MACE-MPA-0 (machine-learned potential) predicts that B7N5As2 (space group I-4m2) (remark: doubtful: it relaxed to a cell whose proportions differ from the given one's by over 8%; without LO-TO splitting) has a top optical phonon of 1070 cm⁻¹.